Calculated properties

r²SCAN+rVV10 run on a bilayer of WSSe (S-W-Se from the bottom) on WSSe (Se-W-S from the bottom) in AbA AbA stacking, at +2% biaxial strain, sites lettered from the bottom, anions in capitals (remark: not checked against measurements) finished: energy relative to AbA BcB stacking = 76.48 meV per unit cell, interlayer separation measured between the facing planes of atoms = 3.713 angstrom